r²SCAN gives Se on the O site (Se_O) in HfO2 in #29 (on the 4a site with 3 Hf + 1 O neighbours at a mean 2.21 Å) (remark: may be far off, from a poor partition) a Bader charge of the Se atom (defect charge +4) of 0.81 e, a Bader charge of the Se atom (defect charge +2) of -0.08 e and a Bader charge of the Se atom (defect charge 0) of -1.03 e.
r²SCAN predicts that Se on O's site in ZrO2 in Pca21 (on the 4a site with 3 Zr + 1 O neighbours at a mean 2.23 Å) (remark: this charge state isn't settled) has a Bader charge of the Se atom (defect charge -2) of -1.03 e and a Bader charge of the Se atom (defect charge -4) of -1.05 e.
r²SCAN gives Se on the C site (Se_C) in 4H-SiC (on the 2b site with 4 Si neighbours at a mean 1.88 Å) (remark: this charge state isn't settled) a Bader charge of the Se atom (defect charge +2) of -1.55 e and a Bader charge of the Se atom (defect charge 0) of -1.50 e.
r²SCAN+rVV10 predicts that Se on a lattice site (Se_Te) in trigonal Te has a Bader charge of the Se atom (defect charge 0) of -0.34 e.
HSE predicts that an adatom of Se on free-standing monolayer 2H-MoTe2 (remark: such sites, shapes and spins missed their lab check) has a Bader charge of the Se atom (charge -1) of -0.56 e.